First-principles data

Calculations on Vac_Te^{×} (site 1 of 5) in TiMo3Se3Te5 in #1 (24-atom cell, μ_i = μ_i(pure element)) with HSE (remark: doubtful: it includes the strain energy of another functional's geometry) yield an E_f of 3.0 eV.
With PET-OMAD-S (machine-learned potential), we obtain for Vac_Ag^{×} in Mg5AgIn4 in #123 (40-atom cell, μ_i = μ_i(pure element)) an E_f of 0.8 eV.
With optB86b-vdW, we obtain for a neutral H interstitial in Al4N3P in Cmc21 (48-atom cell, from the pure elements) (remark: doubtful: it includes the strain energy of another functional's geometry) an E_f of 1.5 eV.
Calculations on Vac_Se^{×} in TaMoS3Se in #164 (36-atom cell, μ_i = μ_i(pure element)) with HSE (remark: doubtful: it includes the strain energy of another functional's geometry) yield an E_f of 2.1 eV.
With r²SCAN+rVV10, we obtain for Vac_Ba^{×} (site 2 of 2) in Ba6PtS5 in #12 (36-atom cell, μ_i = μ_i(pure element)) (remark: doubtful: it includes the strain energy of another functional's geometry) an E_f of 8.0 eV.
Calculations on Vac_Zn^{×} (4-fold site) in Sr2PtZn3Ga4 in #115 (30-atom cell, μ_i = μ_i(pure element)) with PET-OMat-S (machine-learned potential) yield an E_f of 0.4 eV.
Calculations on Vac_In^{×} (site 2 of 4) in CuIn5Se8 in #5 (28-atom cell, μ_i = μ_i(pure element)) with MACE-MPA-0 (machine-learned potential) yield an E_f of 3.2 eV.
With GGA-PBEsol, we obtain for Vac_Sb^{×} (site 4 of 5) in In2Al6As3Sb5 in #160 (48-atom cell, μ_i = μ_i(pure element)) an E_f of 3.3 eV.
Calculations on Vac_Pd^{×} in PdCuSn4 in #69 (24-atom cell, μ_i = μ_i(pure element)) with HSE (remark: doubtful: it includes the strain energy of another functional's geometry) yield an E_f of 1.7 eV.
Calculations on Vac_Mg^{×} (next to 12 Mg) in Mg14NbGa in #187 (32-atom cell, μ_i = μ_i(pure element)) with r²SCAN yield an E_f of 0.7 eV.
Calculations on a neutral Zr interstitial in ZrIrIn5 in P4/mmm (28-atom cell, from the pure elements) with vdW-DF-C09 (remark: doubtful: it includes the strain energy of another functional's geometry) yield an E_f of 0.8 eV.
Calculations on Si_Ge^{×} (site 3 of 6) in SnGe3Si in #44 (30-atom cell, μ_i = μ_i(pure element)) with r²SCAN yield an E_f of 0.1 eV.
Calculations on Bi_i^{×} in Zr6BiSb in #200 (32-atom cell, μ_i = μ_i(pure element)) with MACE-MPA-0 (machine-learned potential) yield an E_f of 3.4 eV.
Calculations on a neutral C interstitial in Ti6AuAs2 in P31m (27-atom cell, from the pure elements) with MACE-MPA-0 (machine-learned potential) yield an E_f of 0.0 eV.
With HSE, we obtain for a neutral Sr vacancy (9-fold site) in Sr6AuN in C2/m (32-atom cell, from the pure elements) (remark: doubtful: it includes the strain energy of another functional's geometry) an E_f of 1.1 eV.
Calculations on a neutral In-on-Ag antisite in La2AgIn3 in P3m1 (36-atom cell, from the pure elements) with r²SCAN yield an E_f of -0.2 eV.
With r²SCAN, we obtain for Vac_Cu^{×} in MnCu4ZnAl2 in #123 (32-atom cell, μ_i = μ_i(pure element)) (remark: doubtful: it includes the strain energy of another functional's geometry) an E_f of 0.7 eV.
Calculations on Ba_In^{×} in Ba2OsInO6 in #225 (40-atom cell, μ_i = μ_i(pure element)) with r²SCAN (remark: not the ground state) yield an E_f of 1.2 eV.
Calculations on Vac_Sr^{×} in SrPb3Te4 in #65 (32-atom cell, μ_i = μ_i(pure element)) with WC (remark: doubtful: it includes the strain energy of another functional's geometry) yield an E_f of 5.5 eV.
With PET-MAD-S 1.6 (machine-learned potential), we obtain for a neutral Br vacancy (3-fold site) in Zn3AsBr2I in Pm (28-atom cell, from the pure elements) an E_f of 3.1 eV.
With r²SCAN+SOC, we obtain for a neutral Y vacancy in CaLa9Y2 in P4/mmm (24-atom cell, from the pure elements) (remark: doubtful: it includes the strain energy of another functional's geometry) an E_f of 1.3 eV.
With HSE06+D3(BJ), we obtain for a neutral S vacancy (site 1 of 3) in TaSnS3Se in P3m1 (24-atom cell, from the pure elements) (remark: doubtful: it includes the strain energy of another functional's geometry) an E_f of 3.1 eV.
Calculations on Ni_Mg^{×} in MgNiSi in #129 (48-atom cell, μ_i = μ_i(pure element)) with MACE-MPA-0 (machine-learned potential) yield an E_f of 0.5 eV.
With optB88-vdW, we obtain for Ga_In^{×} in InGa4Al3N8 in #6 (64-atom cell, μ_i = μ_i(pure element)) (remark: doubtful: it includes the strain energy of another functional's geometry) an E_f of -2.0 eV.
With optB88-vdW, we obtain for Vac_Se^{×} (site 1 of 5) in ZrPt3Se5Te3 in #156 (36-atom cell, μ_i = μ_i(pure element)) (remark: doubtful: it includes the strain energy of another functional's geometry) an E_f of 1.9 eV.
With r²SCAN+D3(BJ)-ATM+SOC, we obtain for Pd_Pt^{×} in La4PtPd3 in #25 (32-atom cell, μ_i = μ_i(pure element)) (remark: doubtful: it includes the strain energy of another functional's geometry) an E_f of 0.8 eV.
With HSE, we obtain for Vac_Mo^{×} in HfZrMoZn in #216 (32-atom cell, μ_i = μ_i(pure element)) (remark: doubtful: it includes the strain energy of another functional's geometry) an E_f of 0.8 eV.
With HSE, we obtain for Vac_O^{×} (site 1 of 2) in La2IrRhP2O2 in #115 (32-atom cell, μ_i = μ_i(pure element)) (remark: doubtful: it includes the strain energy of another functional's geometry) an E_f of 5.4 eV.
With TPSS, we obtain for H_i^{×} in ZnAl4O7 in #15 (48-atom cell, μ_i = μ_i(pure element)) (remark: doubtful: it includes the strain energy of another functional's geometry) an E_f of 2.8 eV.
With GGA-PBEsol, we obtain for a neutral Ir vacancy in BaIr2O6 in P-31m (27-atom cell, from the pure elements) an E_f of 3.7 eV.
With MACE-MPA-0 (machine-learned potential), we obtain for La_Zn^{×} in LaNi4Zn2 in #139 (28-atom cell, μ_i = μ_i(pure element)) an E_f of 1.3 eV.
With r²SCAN+rVV10, we obtain for Va_V^{×} (site 1 of 3) in V3RuRh4 in #38 (32-atom cell, μ_i = μ_i(pure element)) (remark: doubtful: the cells may be in different spin or electronic states, so their differences needn't come from the stated change) an E_f of 2.5 eV.